Simulation summary

Formula, System, Method, Remark, "ΔE_seg (bulk Ag substitutional reference, negative = exothermic segregation) [eV]"
S segregated at the Σ9 (221)[1-10] symmetric tilt grain boundary in fcc Ag, "solute in its most stable interstitial site, area per solute 0.76 nm²", r²SCAN, this method missed its lab check, -0.20